DFT results

crystal & space group & method & abs. cross section per particle volume (small sphere in water, 400–700 nm) [μm²/μm³] & abs. cross section per particle volume (small sphere in water, 700–1350 nm) [μm²/μm³] \\
\hline
Nb₂Se₃ & P3m1 & r2SCAN+rVV10 & 9.6 & 7.0 \\
Ag₃Ga₅ & Pmm2 & r²SCAN & 4.9 & 1.2 \\